Simulation summary

NiSrF$_4$ (010) (space group Cmc2$_1$) (7.2 Å film) was studied in HSE (remark: not the ground state), where its surface energy σ equals 0.36 J/m^2.

L21 Fe$_2$TiSi (110) (9.9 Å film) was studied in PET-OMat-S (machine-learned potential), where its surface energy σ equals 2.59 J/m^2.